Compound & Symmetry & Theory & Volume [Å³/atom] \\
\hline
trigonal Zn$_7$MgS$_8$ & P3m1, #156 & DFT-PBE & 20.6 \\
monoclinic Al$_4$YN$_5$ & C2/m, #12 & PET-OMat-S (machine-learned potential) & 9.9 \\